{"compound": "the gas-phase dissociative electron attachment e⁻ + SiCpCl3 → SiCpCl2 + Cl⁻", "method": "PBE0-D3(BJ)//ωB97X-D3(BJ)", "remark": "not checked against measurements", "thermochemical threshold energy at 0 K [eV]": 1.12}
{"compound": "Hf0.5Zr0.5O2 in the tetragonal P42/nmc phase with 9.38% silicon substitution on the cation sublattice", "system": "stress-free, Zr15Hf14Si3O64 SQS supercell, one configuration", "method": "HSE06", "remark": "not checked against measurements; the tetragonal cell is distorted, and is tetragonal only on average; the cell is held, and may deform if free", "mean optical permittivity": 4.43}
{"compound": "bare Si(001)-2×1 surface", "system": "reaction Bi (adatom) + Si (top layer) → Bi (top layer) + Si (adatom) (incorporation of an adatom), 2.36 nm² slab cell", "method": "RPBE//r2SCAN+rVV10", "remark": "not checked against measurements", "incorporation energy (negative if favourable) [eV]": 0.03}
{"compound": "anatase TiO2 with 1 Mg for Ti and 2 interstitial H in 8 formula units", "system": "lowest arrangement found, stress-free", "method": "PBEsol", "remark": "the same calculation in r2SCAN+rVV10 missed its lab check; these methods wrongly put other TiO2 phases below rutile", "energy relative to the rutile phase [meV per formula unit]": -21.3}
{"compound": "N_i at the Σ3 (111)[1-10] STGB in CsCl-type RuAl", "system": "1.62 at/nm² of solute", "method": "r2SCAN", "remark": "not checked against measurements; the solute's site lies off the boundary plane", "segregation energy from the same sort of site in bulk RuAl (negative if bound) (most stable site) [eV]": 0.24}
{"compound": "an extra In atom in organosilicate glass (SiCOH) with two methyl groups to three Si", "system": "charge +1, mean over cells", "method": "HSE06 on r2SCAN geometries", "remark": "not checked against measurements; the glass is a bond-switching model", "barrier to migrate 10 Å from its lowest site [eV]": 0.78}
{"compound": "aqueous cleavage of the As-O bond of As(OH)2-OAs(OH)2 (a cluster model of the native oxide of a III-V compound of As) by F⁻", "system": "3 additional explicit water molecules, 1 M etchant, associative mechanism", "method": "LC-ωPBE-D3(BJ)/SMD//B3LYP-D4", "remark": "this method missed its lab check", "Gibbs energy of the reactant complex relative to the separated reactants (25 °C) [kJ/mol]": 18.1, "Gibbs energy of the intermediate relative to the separated reactants (adduct, 25 °C) [kJ/mol]": 61.8, "Gibbs energy of the second transition state relative to the separated reactants (As-O breaks, 25 °C) [kJ/mol]": 67.7, "Gibbs energy of the product complex relative to the separated reactants (25 °C) [kJ/mol]": 39.7}
{"compound": "SiH2Cl2 on θ-TaN(0001) capped by one full layer of NH standing in for the next N layer", "system": "molecularly adsorbed at 1.12 per nm²", "method": "r2SCAN+rVV10", "remark": "not checked against measurements; an idealized termination", "adsorption energy (negative if bound) [eV]": -0.36}
{"compound": "bare β-Si3N4(0001)", "system": "surface N atom (bonded to 3 Si; 1.7 Å below the surface's top heavy atom; N-Si 1.73 Å; one of 3 alike)", "method": "HSE06 ΔSCF on r2SCAN+rVV10 geometries", "remark": "its lab check passed, but had no case like this; the surface is metastable, as it has a lower form", "core-level N 1s binding energy (from the vacuum level, calibrated to one measured line) [eV]": 402.11}
{"compound": "gas-phase ion-pair formation e⁻ + InMe(Me-amd) → InMe⁺ + Me-amd⁻ + e⁻", "system": "Me-amd: N,N'-dimethylacetamidinato", "method": "B2GP-PLYP-D3(BJ)//ωB97X-D3(BJ)", "remark": "not checked against measurements", "thermochemical threshold energy at 0 K [eV]": 7.60}
{"compound": "GeSi3", "space_group": "P-4m2", "system": "Se on Ge's site, an ordered alloy", "method": "r2SCAN with HSE06 band edges", "remark": "may be too deep; only probably shallow; this method missed its lab check", "transition level above valence band (+1/0) [eV]": 0.83, "transition level below conduction band (+1/0) [eV]": 0.09}
{"compound": "the reaction CpH* → (Cp)* + H* on Mo/N-terminated β-Mo2N(001)", "method": "harmonic transition-state theory on RPBE//rev-vdW-DF2", "log10 of the forward rate constant in s⁻¹ (200 °C)": 1.4, "log10 of the forward rate constant in s⁻¹ (300 °C)": 3.6, "log10 of the forward rate constant in s⁻¹ (400 °C)": 5.2, "log10 of the backward rate constant in s⁻¹ (300 °C, per site at unit coverages)": 3.6, "log10 of the reaction probability per collision from the gas (300 °C)": -4.7}
{"compound": "amorphous Ga-Zn-O with Ga:Zn = 1:5", "system": "Ga atom (bonded to 4 O; 3.26 Å from the defect) at an O vacancy (charge 0; the missing O was bonded to 1 Ga and 2 Zn; nearest metals Ga at 1.6 Å, Zn at 1.6 Å, Zn at 1.7 Å, Zn at 3.2 Å and Ga at 3.3 Å)", "method": "r2SCAN", "remark": "such values missed their lab check; a learned potential made the glass", "quadrupole coupling C_Q of ⁷¹Ga [MHz]": 26.3, "field-gradient asymmetry η": 0.62}
{"compound": "gaseous MoOF2", "method": "r2SCAN-D4//ωB97X-D3(BJ)", "remark": "the singlet is spin-contaminated, so the true gap may be twice this", "energy of the singlet relative to the triplet [kJ/mol]": 23.2}
{"compound": "CoSi2(110) slab with Co/Si termination and a CH3 adsorbate layer", "system": "simulation cell of 1.21 nm² in the surface plane", "method": "optB88-vdW//rev-vdW-DF2", "remark": "not checked against measurements; the surface itself rearranges; at best metastable in rev-vdW-DF2; a forced packing, past saturation", "mean adsorption energy per adsorbate (negative if bound) (14.0 per nm²) [eV]": -1.09}
{"compound": "NiSi(010) (clean surface, Pnma indexing, b = shortest axis)", "system": "surface Si atom (bonded to 4 Ni and Si, and to N of the adsorbate; level with the adsorbate-free surface's top heavy atom) beside intact adsorbed NH3, 0.89 nm⁻² coverage", "method": "r2SCAN ΔSCF on r2SCAN+rVV10 geometries", "remark": "its lab check passed, but had no case like this; the thin slab distorts; the surface is metastable, as it has a lower form", "core-level Si 2p3/2 binding energy (from the Fermi level, calibrated to one measured line) [eV]": 99.91, "core-level Si 2p3/2 binding-energy shift (relative to the substrate's own line) [eV]": 0.34, "initial-state part of the Si 2p3/2 shift (relative to the substrate's own line) [eV]": 0.24, "final-state (screening) part of the Si 2p3/2 shift (relative to the substrate's own line) [eV]": 0.10}